DFT results

Zn2AgTa [P4mm, No. 99] | r²SCAN | heat of formation 0.0 eV/atom
Mg5PdGa [P4/mmm] | PET-MAD-S 1.6 (machine-learned potential) | heat of formation -0.3 eV/atom
Al4Zn3La2Ag [P-4m2, No. 115] | PET-MAD-S 1.6 (machine-learned potential) | heat of formation -0.5 eV/atom
Sn2Al3RhTi3 [P-62m, No. 189] | HSE (remark: doubtful: it includes the strain energy of another functional's geometry) | heat of formation -0.4 eV/atom
AgI3 [R-3m, No. 166] | BEEF-vdW | heat of formation -0.3 eV/atom
ZnNiPtMg [I-4m2, No. 119] | GGA-PBEsol | heat of formation -0.5 eV/atom
Sn2MoS6 [R-3, No. 148] | optB88-vdW (remark: doubtful: it includes the strain energy of another functional's geometry) | heat of formation -0.6 eV/atom
Zr2HfC3 [P3m1, No. 156] | MACE-MPA-0 (machine-learned potential) | heat of formation -0.3 eV/atom